DFT results

When the insertion reaction AlF + H3Sn–F → H3Sn–AlF–F is calculated with CCSD(T) (PySCF, jul-cc-pV(D+d)Z), the binding energy Eb of the complex is 53.20 kJ mol⁻¹ and the net energy change from reactants to products is -191.89 kJ mol⁻¹. When the insertion of SnHCl into the H3Sn–NH2 bond is calculated with CCSD(T) (PySCF, basis: jun-cc-pV(T+d)Z, threshold: 0.0001), the binding energy Eb of the complex is 101.07 kJ mol⁻¹, the barrier to insertion is -7.58 kJ mol⁻¹ and the net energy change from reactants to products is -97.68 kJ mol⁻¹. We ran OrbMol (a learned potential, on PBE0 structures) on the insertion of SiF2 into H3Si-OSiH3 and found that its binding energy Eb of the complex is 23.46 kJ mol⁻¹, its barrier to insertion is 41.44 kJ mol⁻¹ and its net energy change from reactants to products is -147.01 kJ mol⁻¹. When the insertion of SiHF into the H3Si–OH bond is calculated with HSE06 (Psi4), the binding energy Eb of the complex is 50.16 kJ mol⁻¹, the barrier to insertion is -31.26 kJ mol⁻¹ and the net energy change from reactants to products is -218.84 kJ mol⁻¹. When the insertion reaction Al(OH) + FH2Si–F → FH2Si–Al(OH)–F is calculated with CCSD(T) at the basis limit, the binding energy Eb of the complex is 10.28 kJ mol⁻¹, the barrier to insertion is 74.93 kJ mol⁻¹ and the net energy change from reactants to products is -87.96 kJ mol⁻¹. When the insertion of Si(SH)(NH2) into the H3Ge–NH2 bond is calculated with OrbMol (a learned potential, on PBE0 structures), the binding energy Eb of the complex is 37.81 kJ mol⁻¹, the barrier to insertion is 18.07 kJ mol⁻¹ and the net energy change from reactants to products is -184.17 kJ mol⁻¹. We ran OrbMol (a learned potential, on PBE0 structures) on the insertion of N(NH2) into ClH2Si-AsH2 and found that its binding energy Eb of the complex is 26.47 kJ mol⁻¹, its barrier to insertion is -16.69 kJ mol⁻¹ and its net energy change from reactants to products is -209.59 kJ mol⁻¹. When the insertion reaction Al(CH3) + ClH2Si–Cl → ClH2Si–Al(CH3)–Cl is calculated with CCSD(T) at the basis limit, the binding energy Eb of the complex is 8.25 kJ mol⁻¹, the barrier to insertion is 26.29 kJ mol⁻¹ and the net energy change from reactants to products is -180.31 kJ mol⁻¹. When the insertion of Al(SiH3) into the H3Si–PH2 bond is calculated with OrbMol (a learned potential, on PBE0 structures), the binding energy Eb of the complex is 19.96 kJ mol⁻¹, the barrier to insertion is 102.21 kJ mol⁻¹ and the net energy change from reactants to products is -134.40 kJ mol⁻¹. We ran CCSD(T) (Psi4, basis: jun-cc-pV(T+d)Z) on the insertion reaction SiHF + H3Si–Cl → H3Si–SiHF–Cl and found that its binding energy Eb of the complex is 14.33 kJ mol⁻¹ and its barrier to insertion is 21.16 kJ mol⁻¹. When the insertion of CF(OH) into the H3Si–NH2 bond is calculated with HSE06 (Psi4), the binding energy Eb of the complex is -57.10 kJ mol⁻¹, the barrier to insertion is 38.33 kJ mol⁻¹ and the net energy change from reactants to products is -136.21 kJ mol⁻¹. When the insertion of Ga(CH3) into the H3Si–OH bond is calculated with OrbMol (a learned potential, on PBE0 structures), the binding energy Eb of the complex is 19.55 kJ mol⁻¹, the barrier to insertion is 64.91 kJ mol⁻¹ and the net energy change from reactants to products is -55.75 kJ mol⁻¹. We ran OrbMol (a learned potential, on PBE0 structures) on the insertion of AlCl into the H3Ge–NHSiH3 bond and found that its binding energy Eb of the complex is 36.16 kJ mol⁻¹, its barrier to insertion is 42.24 kJ mol⁻¹ and its net energy change from reactants to products is -174.60 kJ mol⁻¹. We ran OrbMol (a learned potential, on PBE0 structures) on the insertion of Al(SiH3) into the H3Si–OCH3 bond and found that its binding energy Eb of the complex is 41.33 kJ mol⁻¹, its barrier to insertion is 10.99 kJ mol⁻¹ and its net energy change from reactants to products is -160.30 kJ mol⁻¹. We ran OrbMol (a learned potential, on PBE0 structures) on the insertion reaction SiCl(NH2) + H3Si–I → H3Si–SiCl(NH2)–I and found that its binding energy Eb of the complex is 11.92 kJ mol⁻¹, its barrier to insertion is 49.13 kJ mol⁻¹ and its net energy change from reactants to products is -113.92 kJ mol⁻¹. We ran r2SCAN (Psi4) on the insertion of GaCl into the H3Si–AsH2 bond and found that its binding energy Eb of the complex is 13.15 kJ mol⁻¹ and its net energy change from reactants to products is -44.25 kJ mol⁻¹. When the insertion reaction AlCl + H3Si–Cl → H3Si–AlCl–Cl is calculated with OrbMol (a learned potential, on PBE0 structures), the binding energy Eb of the complex is 15.76 kJ mol⁻¹ and the net energy change from reactants to products is -124.34 kJ mol⁻¹. When the insertion of AlF into the H3Sn–PH2 bond is calculated with CCSD(T) (PySCF, jul-cc-pV(D+d)Z), the binding energy Eb of the complex is 9.89 kJ mol⁻¹, the barrier to insertion is 90.90 kJ mol⁻¹ and the net energy change from reactants to products is -81.30 kJ mol⁻¹. When the insertion of AlH into the H3Si–PH2 bond is calculated with MP2 (Psi4), the binding energy Eb of the complex is 29.29 kJ mol⁻¹, the barrier to insertion is 37.60 kJ mol⁻¹ and the net energy change from reactants to products is -149.24 kJ mol⁻¹. We ran MP2 (Psi4) on the insertion reaction AlCl + H3Sn–Cl → H3Sn–AlCl–Cl and found that its binding energy Eb of the complex is 21.40 kJ mol⁻¹, its barrier to insertion is 20.15 kJ mol⁻¹ and its net energy change from reactants to products is -182.62 kJ mol⁻¹. When the insertion of AlH into the H3SiH2Si–AsH2 bond is calculated with r2SCAN (PySCF), the binding energy Eb of the complex is 33.47 kJ mol⁻¹, the barrier to insertion is 1.27 kJ mol⁻¹ and the net energy change from reactants to products is -173.24 kJ mol⁻¹. We ran CCSD(T) at the basis limit on the insertion of Al(SH) into the H3Si–OSiH3 bond and found that its binding energy Eb of the complex is 19.60 kJ mol⁻¹, its barrier to insertion is 31.67 kJ mol⁻¹ and its net energy change from reactants to products is -147.48 kJ mol⁻¹. We ran MP2 (PySCF, basis: jun-cc-pV(Q+d)Z) on the insertion of SiHCl into H3Si-NH2 and found that its binding energy Eb of the complex is 93.35 kJ mol⁻¹, its barrier to insertion is -31.12 kJ mol⁻¹ and its net energy change from reactants to products is -213.44 kJ mol⁻¹. When the insertion of BCl into H3Si-Cl is calculated with CCSD(T) at the basis limit, the binding energy Eb of the complex is 5.64 kJ mol⁻¹, the barrier to insertion is 31.41 kJ mol⁻¹ and the net energy change from reactants to products is -228.42 kJ mol⁻¹.